amorphous In-Ga-Zn oxide (In:Ga:Zn = 1:3:6), O atom (neighbours Ga at 1.89 Å (which has 4 O), Ga at 1.90 Å (4 O), Ga at 1.91 Å (4 O)), defect-free, quenched sample 4, 1 eV broadening, energy scale calibrated to ZnO's measured peak by r²SCAN with half a core hole (remark: not checked against measurements; a learned potential made the glass) -> maximum cross section σ_max of the sole O K-edge absorption peak 1.30 Mb
amorphous In2O3, O atom (neighbours In at 2.15 Å (which has 5 O), In at 2.15 Å (5 O), In at 2.18 Å (5 O), In at 2.41 Å (5 O)), defect-free, quenched sample 2, 1 eV broadening, energy scale calibrated to ZnO's measured peak by r²SCAN with a full core hole (remark: not checked against measurements; a learned potential made the glass) -> O K-edge absorption cross section at the 1st of 3 peaks 1.22 Mb, O K-edge absorption cross section at the 2nd of 3 peaks 0.68 Mb, peak absorption cross section σ_peak at the oxygen K edge (3rd peak out of 3) 0.50 Mb